First-principles data

AM05 gives Fe2Co5Ni3 (space group P3m1) (remark: doubtful: it includes the strain energy of another functional's geometry) a heat of formation of 0.0 eV/atom.